| Crystal | Case | Theory | Remark | Molecular ΔE$_{ads}$ (negative for binding) [eV] |
|---|---|---|---|---|
| clean W(110) surface | SiH3(NSi2H6) adsorbed on a full inhibitor layer of aniline (bound by aniline → C6H6N* + ½ H2; 2.7 per nm²), slab cell with a surface area of 1.48 nm² | rev-vdW-DF2//r2SCAN+rVV10 | not checked against measurements; it binds more strongly between the inhibitors | -0.61 |
| TiN(111), with a full layer of O in the places of the next N, and H on one O in three | bis(acetylacetonato)dicarbonylruthenium adsorbed, 1.62 nm² cell | rev-vdW-DF2//r2SCAN+rVV10 | not checked against measurements | -0.85 |
| clean Cu(111) surface | tris(tert-butoxy)(hydroxy)silane adsorbed on a full inhibitor layer of butanethiol (bound by BuSH → C4H9S* + ½ H2; 6.1 per nm²), slab cell with a surface area of 1.48 nm² | optB88-vdW//r2SCAN+rVV10 | not checked against measurements | -0.82 |
| amorphous HfO$_{2}$ with 6.7×10¹⁴ OH/cm² | (cyclopentadienyl)tris(dimethylamido)hafnium adsorbed on a full inhibitor layer of 1-hexyne (bound by BuCCH + OH* → C6H9* + H2O; 5.0 per nm²), less one molecule per cell,, slab cell with a surface area of 1.19 nm² | HSE06-D3(BJ)//r2SCAN+rVV10 | not checked against measurements; one patch of a glass that a learned potential made | -0.83 |
| SiOCH, modeled as methylated amorphous SiO$_{2}$ with 2.8 Si-CH$_{3}$ and 1.4 OH per nm² | tricarbonyl(trimethylenemethane)ruthenium adsorbed on a full inhibitor layer of 1,3-diisopropylimidazol-2-ylidene (bound by IiPr + H* → C9H17N2*; 0.7 per nm²), slab cell with a surface area of 1.45 nm² | HSE06-D3(BJ)//r2SCAN+rVV10 | not checked against measurements; one patch of a glass that a learned potential made; the slab may have a lower form | -0.63 |
| clean Ru(0001) surface | tetrakis(dimethylamido)hafnium adsorbed on a full inhibitor layer of p-toluidine (bound by toluidine → C7H8N* + ½ H2; 1.9 per nm²), slab cell with a surface area of 1.57 nm² | rev-vdW-DF2//r2SCAN+rVV10 | not checked against measurements | -0.72 |